DFT results

gas-phase dissociative electron attachment e⁻ + Si(O)HMe → Si(O)H + CH3⁻
functional: r2SCAN-D4//ωB97X-D3(BJ)
remark: not checked against measurements
thermodynamic threshold energy at 0 K: 3.44 eV

gas-phase dissociative ionization e⁻ + Si(iPr)Cl3 → Si(iPr)Cl2⁺ + Cl + 2 e⁻
functional: r2SCAN-D4//ωB97X-D3(BJ)
remark: not checked against measurements
thermodynamic threshold energy at 0 K: 11.86 eV

electron-induced dipolar dissociation of gaseous RuF₂Cl into F⁻ and RuFCl⁺
functional: r2SCAN-D4//ωB97X-D3(BJ)
remark: not checked against measurements
thermodynamic threshold energy at 0 K: 10.21 eV

gas-phase dissociative electron attachment e⁻ + In(OEt) → In⁻ + OEt
functional: CCSD(T)//ωB97X-D3(BJ)
remark: not checked against measurements; an atom's spin-orbit lowering may be too small; a structure keeps a stray imaginary mode
thermodynamic threshold energy at 0 K: 3.17 eV

gas-phase ion-pair formation e⁻ + NbMe4 → NbMe3⁺ + CH3⁻ + e⁻
functional: CCSD(T)//ωB97X-D3(BJ)
remark: not checked against measurements
thermodynamic threshold energy at 0 K: 9.27 eV

dissociative ionization of gaseous CF₃CF₂CH₃ to CH₃CF₂⁺ + CF₃ + 2e⁻ by electron impact, parent molecule: 1,1,1,2,2-pentafluoropropane
functional: B2GP-PLYP-D3(BJ)//ωB97X-D3(BJ)
remark: this method's mean absolute error is over its lab check's limit
thermodynamic threshold energy at 0 K: 11.72 eV

dipolar dissociation (DD) channel e⁻ + Hf(CF₃)Cl₃ → [CF₃]⁻ + [HfCl₃]⁺ + e⁻ (gas phase)
functional: PBE0-D3(BJ)//ωB97X-D3(BJ)
remark: not checked against measurements
thermodynamic threshold energy at 0 K: 9.26 eV

gas-phase ion-pair formation e⁻ + TiF4(NMe3) → TiF3(NMe3)⁺ + F⁻ + e⁻
functional: ωB97M-V//ωB97X-D3(BJ)
remark: not checked against measurements
thermodynamic threshold energy at 0 K: 8.73 eV

the gas-phase dissociative ionization e⁻ + ReO3H → ReO2H⁺ + O + 2 e⁻
functional: r2SCAN-D4//ωB97X-D3(BJ)
remark: not checked against measurements
thermodynamic threshold energy at 0 K: 16.25 eV

gas-phase dissociative ionization e⁻ + TiCl(OEt) → TiCl⁺ + OEt + 2 e⁻
functional: CCSD(T)//ωB97X-D3(BJ)
remark: not checked against measurements; a structure keeps a stray imaginary mode
thermodynamic threshold energy at 0 K: 12.13 eV

dissociative electron attachment to gas-phase GeHF₂Cl yielding GeHF₂⁻ + Cl
functional: PBE0-D3(BJ)//ωB97X-D3(BJ)
remark: not checked against measurements
thermodynamic threshold energy at 0 K: 1.51 eV

the gas-phase ion-pair formation e⁻ + Ir(acac)(CO) → Ir(acac)⁻ + CO⁺ + e⁻, acac: acetylacetonato
functional: B2GP-PLYP-D3(BJ)//ωB97X-D3(BJ)
remark: not checked against measurements; a ground state's spin is unsure
thermodynamic threshold energy at 0 K: 16.65 eV

gas-phase dissociative electron attachment e⁻ + In(acac) → In⁻ + acac, acac: acetylacetonato
functional: PBE0-D3(BJ)//ωB97X-D3(BJ)
remark: not checked against measurements; an atom's spin-orbit lowering may be too small
thermodynamic threshold energy at 0 K: 3.41 eV

gas-phase ion-pair formation e⁻ + AlH(nPr) → Al(nPr)⁺ + H⁻ + e⁻
functional: B2GP-PLYP-D3(BJ)//ωB97X-D3(BJ)
remark: not checked against measurements
thermodynamic threshold energy at 0 K: 8.74 eV

the gas-phase dissociative electron attachment e⁻ + Hf(SiH3)(OMe)3 → Hf(SiH3)(OMe)2 + OCH3⁻
functional: ωB97M-V//ωB97X-D3(BJ)
remark: not checked against measurements
thermodynamic threshold energy at 0 K: 3.96 eV

dissociative electron attachment to gas-phase MoOBr yielding MoBr⁻ + O
functional: r2SCAN-D4//ωB97X-D3(BJ)
remark: not checked against measurements
thermodynamic threshold energy at 0 K: 4.94 eV

dipolar dissociation (DD) channel e⁻ + NbO(NH₂) → [NH₂]⁻ + [NbO]⁺ + e⁻ (gas phase)
functional: PBE0-D3(BJ)//ωB97X-D3(BJ)
remark: not checked against measurements
thermodynamic threshold energy at 0 K: 10.23 eV

gas-phase reaction e + Y(SiH₃)Cl₂ → Y(SiH₃)Cl + Cl⁺ + 2e
functional: PBE0-D3(BJ)//ωB97X-D3(BJ)
remark: not checked against measurements
thermodynamic threshold energy at 0 K: 18.26 eV

gas-phase dissociative electron attachment e⁻ + MePO3H2 → CH3P(O)OH + OH⁻, parent molecule: methylphosphonic acid
functional: r2SCAN-D4//ωB97X-D3(BJ)
remark: not checked against measurements
thermodynamic threshold energy at 0 K: 3.24 eV

dissociative electron attachment to gas-phase Si₂H₅Cl yielding SiH₂ClSiH₂⁻ + H, parent molecule: chlorodisilane
functional: PBE0-D3(BJ)//ωB97X-D3(BJ)
remark: not checked against measurements
thermodynamic threshold energy at 0 K: 1.45 eV

gas-phase dissociative ionization e⁻ + Hf(NMe2)(OMe) → Hf(NMe2)⁺ + OCH3 + 2 e⁻
functional: ωB97M-V//ωB97X-D3(BJ)
remark: not checked against measurements
thermodynamic threshold energy at 0 K: 10.99 eV

gas-phase reaction of Co(SiH₃) with a free electron to produce Co and the SiH₃⁻ anion
functional: CCSD(T)//ωB97X-D3(BJ)
remark: not checked against measurements
thermodynamic threshold energy at 0 K: 1.20 eV

the gas-phase ion-pair formation e⁻ + FeOBr2 → FeOBr⁺ + Br⁻ + e⁻
functional: CCSD(T)//ωB97X-D3(BJ)
remark: not checked against measurements; some of this molecule's thresholds have a large triples correction; spin-contaminated
thermodynamic threshold energy at 0 K: 8.61 eV

gas-phase dissociative ionization e⁻ + Se(OMe)2 → Se(OMe)⁺ + OCH3 + 2 e⁻
functional: ωB97M-V//ωB97X-D3(BJ)
remark: not checked against measurements
thermodynamic threshold energy at 0 K: 11.10 eV